{"compound": "single H adatom on clean InAs(110)", "method": "r2SCAN+rVV10", "remark": "not checked against measurements", "adsorption energy from the free atom (negative if bound) [eV]": -1.808}
{"compound": "gas-phase reaction MoH2Cp2 + Si(OCH3)(OSiH3)3 → MoH2(CH3O)Cp + Si(OSiH3)3(cyclo[CHCHCHCHCH])", "system": "second reactant: a molecular model of a methoxy group; surface modeled: silica", "method": "PW6B95-D3(BJ)//ωB97X-D3(BJ)", "remark": "not checked against measurements", "reaction enthalpy at 298 K [kJ/mol]": 232.6}
{"compound": "gas-phase reaction AlF3 + HBr → AlBrF2 + HF", "method": "r2SCAN-D4//ωB97X-D3(BJ)", "remark": "the same calculation in ωB97M-V missed its lab check on activation energies; the saddle lies below the separated products", "activation enthalpy at 298 K (from separated reactants, singlet path) [kJ/mol]": -37.0}
{"compound": "Co(iPr-amd)2 adsorbed on Si-terminated CoSi2(111) precovered with 0.7 iPr-amd per nm²", "system": "1.49 nm² cell, iPr-amd: N,N'-diisopropylacetamidinate", "method": "r2SCAN+rVV10//rev-vdW-DF2", "remark": "the same calculation in rev-vdW-DF2 missed its lab check on clean surfaces; may be bound too weakly, as this method favours another spin", "adsorption energy (negative if bound) [eV]": -1.59}
{"compound": "3C-SiC", "system": "O dopant on a C site (O_C), overall spin moment 0 μB when the defect charge is +2, 1 μB when it is +1", "method": "DD-r2SCAN", "mass-weighted displacement ΔQ between the charge states (+2/+1) [amu^½ Å]": 0.22, "largest displacement of an atom between the charge states (+2/+1) [Å]": 0.01}
{"compound": "(10-10) face of AlN whose topmost Al atoms each carry one NH2 and whose topmost N atoms each carry one H", "system": "band of the antisymmetric Hf-N stretch of NH2 bonded to Hf (2 modes per cell) at the reacting site before the step N-H* + N-Hf(NH2)3* → (N)2Hf(NH2)2* + NH3 (earlier: HfCl4 binds at N-H and loses Cl as HCl, then NH3 replaces the grafted group's Cl with NH2, releasing HCl (three times)), cell area 0.9 nm²", "method": "rev-vdW-DF2", "remark": "less sure, as it couples to atoms that were held", "harmonic wavenumber (intensity-weighted mean) [cm-1]": 526}
{"compound": "amorphous InGaO_x (In/Ga = 1/2)", "system": "Ga atom (bonded to 4 O; 2.90 Å from the defect) at an O vacancy (charge +2; the missing O was bonded to 1 In and 2 Ga; nearest metals Ga at 2.0 Å, Ga at 2.3 Å, In at 2.5 Å, Ga at 2.9 Å and Ga at 3.1 Å)", "method": "LAK on r2SCAN geometries", "remark": "such values missed their lab check; a learned potential made the glass", "quadrupole coupling C_Q of ⁷¹Ga [MHz]": 14.4}
{"compound": "hydroxylated wurtzite ZnO(0001) surface with 5.6 OH per nm² in bridge sites", "system": "surface Zn atom (bonded to 4 O; 1.3 Å below the adsorbate-free surface's top heavy atom; one of 4 alike) beside intact adsorbed SiF4, coverage 0.92 × 10¹⁴ cm⁻²", "method": "HSE06 ΔSCF on r2SCAN+rVV10 geometries", "remark": "its lab check passed, but had no case like this; the slab has an unscreened polarization field; the slab's own field lowers the top's lines by roughly 0.2 eV against the substrate's; its calibration, in a metal, may not carry over; a bond of the surface opens", "core-level Zn 2p3/2 binding energy (from the vacuum level of the adsorbate-free surface, calibrated to one measured line) [eV]": 1024.50}
{"compound": "the gas-phase protolysis Ga(CH3)F2 + HF → GaF3 + CH4", "method": "ωB97X-D3(BJ)", "activation entropy at 298 K and 1 bar (from separated reactants, singlet path) [J/(mol K)]": -146.2, "zero-point contribution to the activation enthalpy (from separated reactants, singlet path) [kJ/mol]": -1.8}
{"compound": "tetragonal Al2 Cu1", "space_group": "I4/mcm, no. 140", "system": "randomly distributed substitutional Ru on Cu sites, 36% of Cu sites, equivalent to 11.9 per 100 total lattice sites", "method": "r2SCAN on PBEsol geometries", "rough share of the projected density of states at the Fermi level (on Cu) [%]": 23, "rough share of the projected density of states at the Fermi level (on Al) [%]": 30, "rough share of the projected density of states at the Fermi level (on Ru) [%]": 47}
{"compound": "NH3* + F* -> NH2* + HF* on Al/Cu-terminated η2 CuAl (001) (lattice parameters b < c < a)", "method": "rev-vdW-DF2", "remark": "not checked against measurements", "reaction energy (each species adsorbed separately) [eV]": 1.35}
{"compound": "the gas-phase ion-pair formation e⁻ + Pt(CO)3 → Pt(CO)2⁻ + CO⁺ + e⁻", "method": "CCSD(T)//ωB97X-D3(BJ)", "remark": "not checked against measurements", "thermochemical threshold energy at 0 K [eV]": 13.93}